Computed values

Q: What does RPBE + transition-state theory with a kT/h prefactor give for an O monovacancy near the interface of ZnO(11-20) capped with amorphous Al2O3 (5.5 Å into the ZnO from interface 1, total charge 0, reaction: the O vacancy + H2 → 2 H on its cations) (remark: one path at one site in one model; not checked against measurements)?
A: The log10 of the ZPE-corrected forward rate constant in s⁻¹ at 125 °C is 7.4, the log10 of the ZPE-corrected forward rate constant in s⁻¹ at 400 °C is 9.9, the base-10 logarithm of the reverse rate constant (s⁻¹) including zero-point energy at 125 °C is -2.7 and the base-10 logarithm of the reverse rate constant (s⁻¹) including zero-point energy at 400 °C is 3.9.